Calculated properties

compound & symmetry & theory & density of states within about 0.2 eV of the Fermi level [states/eV per atom] & shear modulus (Hill average) [GPa] & Young's modulus (Hill average) [GPa] & elastic constant C11 [GPa] & elastic constant C12 [GPa] & elastic constant C44 [GPa] \\
\hline
IrMo3N & Pm-3m, #221 & DFT (r2SCAN) & 0.859 & 167.1 & 426.5 & 618.7 & 166.8 & 136.4 \\